DFT results

Crystal  Symmetry  Theory  Remark  Energy of formation [eV per atom]
Al10 Cu2 Ir3 Pt1  Amm2, No. 38  DFT (PBEsol)  -  -0.5
Hf1 Mo3 N2  P4mm, No. 99  DFT (PBEsol)  -  -0.8
Pb2FeBiO6  Fm-3m  r2SCAN meta-GGA  -  -1.2
Fe3 Ni4 V2  C2/m, No. 12  SevenNet-l3i5 (machine-learned potential)  -  -0.2
Mo1 Re1 S4  P-6m2, No. 187  rMS-RPBEl  doubtful: it includes the strain energy of another functional's geometry  -0.4
Au1 Hf4 Pt3  Pm, No. 6  DFT (PBEsol)  -  -1.0
Al1 Mg2 Ni2  Immm, No. 71  RPA@r2SCAN  -  -0.3
Ge1 La1 Zn1  P6_3/mmc, No. 194  HSE06 hybrid DFT  -  -0.8